Computed values

When an O atom (neighbours Ga at 1.91 Å (which has 5 O), In at 2.11 Å (5 O), In at 2.15 Å (6 O); 2.41 Å from the defect) at an O vacancy (charge 0; the missing O was bonded to 1 In and 3 Ga; nearest metals Ga at 1.8 Å, Ga at 2.3 Å, Ga at 2.3 Å, In at 2.4 Å and Ga at 3.6 Å) in amorphous InGaZnO4 (spectrum broadened by 1 eV, photon energies calibrated using the experimental ZnO peak) is calculated with r²SCAN with a full core hole (remark: not checked against measurements; a learned potential made the glass; it may ionize in a larger cell), the peak cross-section of the O K-edge absorption (1st of 5 peaks) is 0.96 Mb, the peak cross-section of the O K-edge absorption (2nd of 5 peaks) is 0.81 Mb, the peak cross-section of the O K-edge absorption (3rd of 5 peaks) is 0.74 Mb, the peak cross-section of the O K-edge absorption (4th of 5 peaks) is 0.58 Mb and the peak cross-section of the O K-edge absorption (5th of 5 peaks) is 0.36 Mb.